Within GGA-PBEsol, K3Sc2AlSb3H3 (space group R3) is found to have a softest optical mode frequency at q = 0 (negative if unstable) of 34.22 cm-1, an average electronic part of the relative permittivity of 6.771 and a zero-frequency electronic refractive index (directional average) of 2.602. Within r2SCAN meta-GGA, CsLiGeF6 (space group P312) is found to have a softest optical mode frequency at q = 0 (negative if unstable) of 50.40 cm-1. Hg2Zn4S5Se (space group R3m) (+1% (0001) biaxial strain) was studied in Stillinger-Weber (force field), where its softest optical mode frequency at q = 0 (negative if unstable) equals 32.61 cm-1. Within PET-MAD-S 1.6 (machine-learned potential), HfTiAu2 (space group P4mm) is found to have a softest optical mode frequency at q = 0 (negative if unstable) of 97.07 cm-1. Within PET-OMat-S (machine-learned potential), Nb4Rh4Sn3Sb (space group P-43m) (+0.5% (111) biaxial strain) is found to have a softest optical mode frequency at q = 0 (negative if unstable) of 93.29 cm-1. Within r2SCAN meta-GGA, MoPt3 (space group P4/mmm) is found to have a softest optical mode frequency at q = 0 (negative if unstable) of 75.43 cm-1. Within HSE06 hybrid DFT, La3CoSn (space group Pm-3m) is found to have a softest optical mode frequency at q = 0 (negative if unstable) of 68.20 cm-1. Cd5Se3Te2 (space group R3m) (-0.75% strain applied along the [0001] axis) was studied in r2SCAN meta-GGA, where its softest optical mode frequency at q = 0 (negative if unstable) equals 21.13 cm-1. MgLaCu2P2 (space group P-3m1) was studied in PET-OMat-S (machine-learned potential), where its softest optical mode frequency at q = 0 (negative if unstable) equals 107.8 cm-1. AlB2N2P (space group I-4m2) (+3% strain applied along the [110] axis) was studied in GGA-PBEsol, where its softest optical mode frequency at q = 0 (negative if unstable) equals 270.9 cm-1, its Tr(κ_L)/3 at 300 K equals 39.24 W m-1 K-1, its phonon thermal conductivity perpendicular to the c-axis at 300 K equals 44.83 W m-1 K-1 and its average κ_L at 300 K (isotopically pure) equals 40.12 W m-1 K-1. In4As2PSb (space group I-4) was studied in GGA-PBEsol, where its softest optical mode frequency at q = 0 (negative if unstable) equals 47.23 cm-1. Al5P2As3 (space group I-4m2) was studied in r2SCAN meta-GGA, where its softest optical mode frequency at q = 0 (negative if unstable) equals 81.97 cm-1.